## K<sub>2</sub>Te<sub>3</sub>Th (space group C2/m, no. 12)
HSE06 results
computed band-gap energy: 2.6 eV

## Ni7GaAs2 (space group I4/mmm)
r2SCAN results
computed band-gap energy: 0.0 eV